Calculations on W(CO)6 adsorbed on β-Si3N4(0001) with 6.0 NH2 and 6.0 NH per nm² (coverage 0.67 per nm², reacted: WC6H2NO6 (with NH2 from the surface, on Si)) with r²SCAN+rVV10 (remark: not checked against measurements; other products may be lower) yield a reactive adsorption energy from the gas (negative if exothermic) of -0.48 eV.
With ωB97M-V//PBE0-D3(BJ), we obtain for gaseous MoOF4 (10 Pa in a N2 background of 100 Pa) (remark: not checked against measurements) a base-10 logarithm of the equilibrium fraction of formula units that are monomeric at 100 °C of 0.0, a base-10 logarithm of the equilibrium fraction of formula units that are monomeric at 200 °C of 0.0, a base-10 logarithm of the equilibrium fraction of formula units that are monomeric at 300 °C of 0.0 and a base-10 logarithm of the equilibrium fraction of formula units that are monomeric at 400 °C of 0.0.
Calculations on Nb3S4 (space group P63/m) (DFT-r2SCAN optimised crystal structure) with LAK + Boltzmann transport with a constant relaxation time (remark: the same calculation in r2SCAN missed its lab check on Hall coefficients for a constant mean free path; the mean Hall coefficient's sign depends on the scattering that is assumed; so anisotropic that a polycrystal's value can lie far from the mean) yield an ordinary Hall effect (OHE) coefficient in a weak a-axis magnetic field at 295 K (negative for electrons) of -10.7 ×10⁻¹⁰ m³/C, a low-field ordinary Hall coeff. (295 K, B ∥ c, n-type negative) of 9.50 ×10⁻¹⁰ m³/C and an orientation-averaged normal Hall coefficient at 295 K (low field, negative for n-type conduction) of -3.99 ×10⁻¹⁰ m³/C.
With CCSD(T)//PBE0-D3(BJ), we obtain for the gas-phase reaction Nb(NtBu)H(NEt2)2 → Nb(NtBu)(NEt2) + HNEt2 (remark: not checked against measurements; a ground state's spin is unsure) an enthalpy of reaction at 298 K of 323.3 kJ/mol.
With DFT-r2SCAN, we obtain for N on O's site in amorphous InGaZnO4 of low density (5.53 g/cm³) (charge -1, as a nitride ion, with N bonded to Ga at 2.01 Å, In at 2.16 Å, In at 2.25 Å, In at 2.37 Å, In at 2.39 Å) (remark: a learned potential made the glass) a harmonic frequency of the defect's highest localized mode with the host clamped of 550 1/cm and a net Bader charge of that nitrogen atom of -1.60 e.
Calculations on an O atom (bonded to 2 In and 1 Zn; 3.17 Å from the defect) at an O vacancy holding one H (charge +1; as H on metal; the missing O was bonded to 4 In; nearest metals In at 2.0 Å, In at 2.3 Å, In at 2.5 Å, In at 2.7 Å and In at 3.6 Å) in a-In–Ga–Zn–O with cation ratio In:Ga:Zn = 2:1:1 with DFT-r2SCAN (remark: not checked against measurements; a learned potential made the glass; without the cell's charged background, about 0.2 eV higher per unit of positive charge; with the core hole its sign may differ) yield an initial-state O 1s core-level binding energy shift relative to the O average in the defect-free film of -0.27 eV and a ΔE_B(O 1s, initial state) with respect to the same site in the defect-free cell of 0.01 eV.
With DFT-HSE06, we obtain for an Al atom (bonded to 3 O at 1.78 to 1.91 Å and 1 As at 2.34 Å; 0.6 Å into the amorphous Al2O3 from the interface) in a stack of Al2O3 on In0.5Ga0.5As(001) (As-term.) (remark: one small model of the interface; the alloy is an ordered stand-in) a ground-state Al partial charge from intrinsic atomic orbitals of 0.97 e.
Calculations on w-GaN:Y with Y at 50% of cation sites (0 GPa, Ga24Y24N48 quasirandom supercell, single configuration, one polar domain) with DFT-PBEsol (remark: not checked against measurements) yield a piezoelectric stress constant e33 of 2.60 C m⁻², a piezoelectric stress constant e31 of -0.67 C m⁻², a piezoelectric stress constant e15 of -0.21 C m⁻² and an effective piezoelectric stress coefficient e31,f of a clamped film of -2.54 C m⁻².
Calculations on rock salt Al0.67Sc0.33N with O on 12.5% of the anion sites and compensating vacancies on 4.17% of the cation sites (stress-free, one quasi-random Al30Sc16N42O6 cell) with r²SCAN+rVV10 yield a cell volume per cation of 18.66 Å³.
Calculations on the gas-phase reaction SiPhCl3 → SiCl3 + Ph with a collision-limit estimate on CCSD(T)//PBE0-D3(BJ) (remark: not checked against measurements) yield a log10(k∞,max/s⁻¹) at 200 °C of -28.1, a log10(k∞,max/s⁻¹) at 300 °C of -19.8 and a log10(k∞,max/s⁻¹) at 400 °C of -14.0.
Calculations on the gas-phase ligand exchange MoH2Cp2 + SiH3N(CH3)2 → MoH(N(CH3)2)Cp2 + SiH4 with PW6B95-D3(BJ)//ωB97X-D3(BJ) (remark: not checked against measurements) yield a ΔH_rxn at 298 K of 82.0 kJ/mol.
Calculations on interstitial As in α-quartz silica (space group P3221) with DFT-HSE06 yield a shortest As–Si separation, defect charge -3 of 2.38 Å.
Calculations on Al(CH2CHCH2)(C2H5)2(a) → Al(C2H5)2(a) + CH2CHCH2(a), CoAl(110), Al/Co termination with rev-vdW-DF2 (remark: this method missed its lab check; the saddle has no imaginary mode on a rigid slab) yield an apparent activation energy relative to the gas-phase reactant of -2.69 eV.
Calculations on the P-decorated Σ5 (310)[001] symmetric tilt grain boundary in bcc Mo (1.27 solutes per nm² of boundary) with DFT-r2SCAN (remark: this method missed its lab check) yield a solute segregation energy from its most stable site in bulk Mo to the most favourable segregation site (negative for exothermic segregation) of -1.62 eV.
With DFT-HSE06, we obtain for w-GaN:Sc with Sc at 66.7% of cation sites (0 GPa, Sc32Ga16N48 quasirandom supercell, single configuration) an a of 3.550 Å and a unit-cell edge c of 4.648 Å.
Calculations on Al(CH3)3Cl* → Al(CH3)3* + Cl* on Al/Ir-terminated IrAl(110) with harmonic transition-state theory on r²SCAN+rVV10//rev-vdW-DF2 (remark: the same calculation in rev-vdW-DF2 missed its lab check on barriers; further bonds break past the saddle) yield a log10 of the forward rate constant in s⁻¹ at 200 °C of 11.5, a log10 of the forward rate constant in s⁻¹ at 300 °C of 11.8 and a log10 of the forward rate constant in s⁻¹ at 400 °C of 11.9.
Calculations on polar o-ZrO2 with 6.25% of the cations replaced by Sc and 1.56% of the O sites left vacant as compensation (uniform switching through the tetragonal structure, (111) film, ε_biax = -1%, one quasirandom Zr30Sc2O63 cell) with r²SCAN+rVV10 (remark: not checked against measurements; probably an upper bound) yield a switching barrier E_b of 28.4 meV per formula unit.
With DFT-r2SCAN, we obtain for the complex formed by a native C interstitial and interstitial H in diamond (carbon) (charge +1, Cs symmetry, local vibrational mode: the 2nd highest of 6 found about its light atoms) a fractional contribution of the defect's hydrogen atom to the kinetic energy of the mode of 0.40, a fractional contribution to the mode kinetic energy from one C neighbor 1.30 Å from the defect's C of 0.32, a fractional contribution of the defect's carbon atom to the kinetic energy of the mode of 0.23 and an angle between ⟨100⟩ and the displacement of the defect H atom of 11 degrees.
With r²SCAN+rVV10, we obtain for zinc blende AlN with Mg on 33.3% of the cation sites and Ta on 16.7% of the cation sites (stress-free, one quasi-random Al24Mg16Ta8N48 cell) an ECN of N of 3.7 and an average bond distance of N to its bonded neighbors of 1.948 Å.
With DFT-HSE06, we obtain for a Si atom (bonded to 3 Si at 2.27 to 2.38 Å and 1 Ge at 2.62 Å; 1.1 Å from the defect's centre; 2.5 Å into the Si0.75Ge0.25 from the interface) at a regular Si-Si bond (charge 0; 1.4 Å into the Si0.75Ge0.25 from the interface) in a stack of SiO2 on (001)-oriented Si0.75Ge0.25 strained to match the silicon lattice (remark: one small model of the interface; the alloy is an ordered stand-in; atoms move off their sites) a ground-state Si partial charge from intrinsic atomic orbitals of -0.12 e.
With ωB97X-D3(BJ), we obtain for the Mo(CH3)I3···Al(CH3)2I product complex formed by gas-phase ligand exchange between MoI4 and Al(CH3)3 (in the S = 1 spin state) a r_Al–I (bond formed during the reaction) of 2.60 Å and a MBO(Al–I) for the bond formed during the reaction of 0.65.
Calculations on gaseous NCl3 (name: nitrogen trichloride) with r²SCAN-D4//ωB97X-D3(BJ) (remark: this method's mean absolute error is over its lab check's limit) yield an IP_vert of 10.12 eV.
With r²SCAN+rVV10, we obtain for Ru/Ag(100) (single adatom) a shortest adatom–Ag bond length at the saddle point of the hop with the lowest activation energy of 2.61 Å, a vertical distance above the clean surface's outermost atom at the saddle of the minimum-barrier hop of 1.96 Å, a q_Bader at the saddle point of the easiest hop of 0.14 e and a magnitude of the adatom's Hirshfeld spin moment at the transition state of the lowest-barrier hop of 2.92 μ_B.
Calculations on the gas-phase reaction Sr(NMe2)2 → SrH(NMe2) + MeN=CH2 with ωB97M(2)//PBE0-D3(BJ) (remark: not checked against measurements) yield an enthalpy of reaction at 298 K of 161.3 kJ/mol.
With r²SCAN+rVV10, we obtain for wurtzite AlN with Mg on 16.7% of the cation sites and Si on 16.7% of the cation sites (stress-free, one quasi-random Al32Mg8Si8N48 cell) a √(C_33^D/ρ) of 10.75 km s⁻¹.
With DFT-r2SCAN, we obtain for an O vacancy in a stack of monoclinic ZrO2(010) between TiN(001) electrodes with 5.5 more O per nm² (4.6 Å from the electrode's outer plane at interface 2, in the monoclinic ZrO2, at a site bonded to 4 Zr, 9.2×10¹³ per cm²) (remark: one site in one model; only metastable here; not checked against measurements) a ΔE_f at the gate-electrode Fermi level, O2 molecules as reference of 5.92 eV, a scavenging energy to move this site's O into the electrode (negative if favourable), on an inner site of the electrode's N, which is pushed towards the interface or into it of 5.05 eV, an oxygen scavenging energy of this site, with the O filling an existing N vacancy of the electrode (negative = favorable) of 1.06 eV and an O transfer energy from this site to the nearer interface (negative = favourable) of 4.05 eV.
With DFT-r2SCAN, we obtain for a Zn atom (neighbours O at 1.93, 1.95, 1.98 and 2.16 Å; nearest metal Ga at 2.76 Å; 4.8 Å from the defect) at an O vacancy (charge +1; the missing O was bonded to 2 Ga and 2 Zn; nearest metals Ga at 1.8 Å, Zn at 2.2 Å, Zn at 2.4 Å, Ga at 3.0 Å and Zn at 3.1 Å) in a-In–Ga–Zn–O with cation ratio In:Ga:Zn = 1:3:6 (remark: not checked against measurements; a learned potential made the glass; it may ionize in a larger cell; the isotropic part lacks core polarization; this form is never the stable one in HSE06) a ⁶⁷Zn Fermi contact coupling constant of 34.6 MHz, a smallest-magnitude principal value of the ⁶⁷Zn hyperfine tensor of 32.8 MHz, a principal ⁶⁷Zn hyperfine coupling constant of intermediate magnitude of 34.3 MHz and a largest-magnitude principal component of the zinc-67 hyperfine interaction of 36.8 MHz.
Calculations on a Cr atom occupying a Sc lattice site in ordered Sc0.125Al0.875N (space group Cm) (ordered alloy) with DFT-HSE06 (remark: this method missed its lab check on levels) yield a spectral width of the emission at room temperature (h⁺ capture, initial q = 0) of 0.66 eV.
Calculations on gaseous GeCl2I2 (name: dichlorodiiodogermane) with B2GP-PLYP-D3(BJ)//ωB97X-D3(BJ) (remark: not checked against measurements) yield an adiabatic IP of 9.50 eV and an adiabatic EA of 2.38 eV.
With PBEsol ΔSCF on r²SCAN+rVV10 geometries, we obtain for a C atom (in C9H24HfN3; bonded to 2 H, N and C; one of 3 alike) of the adsorbed product of the step Si-H* + Hf(NEtMe)4 → Si-Hf(NEtMe)3* + HNEtMe on Si(111), with one H on each top Si atom (coverage 0.87 per nm²) (remark: its lab check passed, but had no case like this; the product may have lower forms) a C 1s core-level binding energy (CLBE, from the surface's pre-adsorption vacuum level, aligned to one measured peak) of 290.89 eV.
With DFT-r2SCAN, we obtain for cation–anion codoped Pca2₁ ZrO2 (V on 12.5% of cation sites, N on 6.25% of anion sites) (0 GPa, Zr28V4O60N4 quasirandom supercell, single configuration) (remark: not checked against measurements; the polar phase is strongly distorted; a more distorted form of the stress-free polar phase is lower) an a of 5.341 Å, a b of 5.042 Å and a unit-cell edge c of 5.087 Å.
With r²SCAN-D4//ωB97X-D3(BJ), we obtain for Pb–Cl bond cleavage on electron attachment to gas-phase PbCl giving Cl⁻ and neutral Pb (remark: not checked against measurements; an atom's spin-orbit lowering may be too small) an E_th (thermochemical, 0 K) of -0.21 eV.